Calculated properties

- tetragonal La2Ag4AlCdIn2 [P4mm]: optB86b-vdW (remark: doubtful: it includes the strain energy of another functional's geometry) formation energy referenced to the P4/mmm phases of LaAg2AlIn and LaAg2CdIn 1.766 meV/atom